Computed values

We ran r²SCAN+rVV10 on Y8Sn3Te4S [R-3m] and found that its real part of the dielectric function at 633 nm is 5.4 and its dielectric loss factor ε″ at 633 nm wavelength is 9.7. We ran r2SCAN on cubic Laves phase GdAl2 and found that its real part of the dielectric function at 633 nm is -3.2 and its dielectric loss factor ε″ at 633 nm wavelength is 24. We ran r²SCAN+rVV10 on BaAgAuSb2 [I-4m2] and found that its real part of the dielectric function at 633 nm is 3.7 and its dielectric loss factor ε″ at 633 nm wavelength is 17. We ran r2SCAN on YFeSi3 [I4mm] and found that its real part of the dielectric function at 633 nm is 4.0 and its dielectric loss factor ε″ at 633 nm wavelength is 29. We ran r2SCAN on Pt5GaSn [P4/mmm] and found that its real part of the dielectric function at 633 nm is -3.3 and its dielectric loss factor ε″ at 633 nm wavelength is 28. When Cm2Sb [I4/mmm] is calculated with r²SCAN+rVV10, the real part of the dielectric function at 633 nm is 4.3 and the dielectric loss factor ε″ at 633 nm wavelength is 13. When La4CSeS2 [P2/m] is calculated with r²SCAN+rVV10, the real part of the dielectric function at 633 nm is 1.3 and the dielectric loss factor ε″ at 633 nm wavelength is 3.9. We ran r2SCAN on LaCu2Au [Cmcm] and found that its real part of the dielectric function at 633 nm is -6.1 and its dielectric loss factor ε″ at 633 nm wavelength is 15. We ran r2SCAN on URh6In [P4/mmm] and found that its real part of the dielectric function at 633 nm is -1.7 and its dielectric loss factor ε″ at 633 nm wavelength is 32. When HfTaNb2 [Fm-3m] is calculated with r2SCAN, the real part of the dielectric function at 633 nm is -7.7 and the dielectric loss factor ε″ at 633 nm wavelength is 6.8. When Ca2RuPdN [P4/mmm] is calculated with r2SCAN, the real part of the dielectric function at 633 nm is -9.8 and the dielectric loss factor ε″ at 633 nm wavelength is 8.1. When TiCuAs2 [P4/nmm] is calculated with r2SCAN, the real part of the dielectric function at 633 nm is -0.87 and the dielectric loss factor ε″ at 633 nm wavelength is 25.